Simulation summary

tetragonal Pb3Ba5O8 (I4mm) by SevenNet-0+D3(BJ) (machine-learned potential) -> highest zone-centre vibration of the computed cell 407.3 cm⁻¹
orthorhombic BiLi12Sb3 (Imm2) by SevenNet-l3i5 (machine-learned potential) -> highest zone-centre vibration of the computed cell 399.6 cm⁻¹, energy of mixing from Li3Bi and Li3Sb in the P63/mmc structure 0.625 meV/atom
orthorhombic Nb3TaSr4O14 (Amm2) by SevenNet-l3i5 (machine-learned potential) -> highest zone-centre vibration of the computed cell 818.6 cm⁻¹
monoclinic Al6Ga2N4Sb3As (Cm) by PET-OMat-S (machine-learned potential) -> highest zone-centre vibration of the computed cell 728.7 cm⁻¹
cubic Al8Ag7Ni (Pm-3m) by PET-OMat-S (machine-learned potential) -> highest zone-centre vibration of the computed cell 264.9 cm⁻¹
monoclinic SnGe2Si3N8 (Cc) by DFT (r2SCAN) -> highest zone-centre vibration of the computed cell 1026 cm⁻¹, energy of mixing from Ge3Si3N8 and Sn3Si3N8 in the Cc structure 3.110 meV/atom
orthorhombic Pb3InRu2 (Fmmm) by PET-OMAD-S (machine-learned potential) -> highest zone-centre vibration of the computed cell 191.9 cm⁻¹
tetragonal Sn7Au6In2Sr4Ge (I-42m) by PET-OMAD-S (machine-learned potential) -> highest zone-centre vibration of the computed cell 188.2 cm⁻¹
cubic Cd4Se3S (P-43m) by DFT-PBEsol -> highest zone-centre vibration of the computed cell 256.3 cm⁻¹, energy of mixing from CdS and CdSe in the F-43m structure 4.231 meV/atom
orthorhombic Al3W6NbTa2 (Immm) by PET-OMAD-S (machine-learned potential) (remark: doubtful: it relaxed to a cell whose proportions differ from the given one's by over 8%) -> highest zone-centre vibration of the computed cell 329.6 cm⁻¹, energy of mixing from TaW2Al and NbW2Al in the Fm-3m structure -1.309 meV/atom
RbTlLiMnH6 (P3m1) by MACE-MPA-0 (machine-learned potential) -> highest zone-centre vibration of the computed cell 1541 cm⁻¹, energy of mixing from Tl2LiMnH6 and Rb2LiMnH6 in the P-3m1 structure -4.843 meV/atom
tetragonal NbTaS4 (I4_1md) by PET-OMAD-S (machine-learned potential) -> highest zone-centre vibration of the computed cell 441.7 cm⁻¹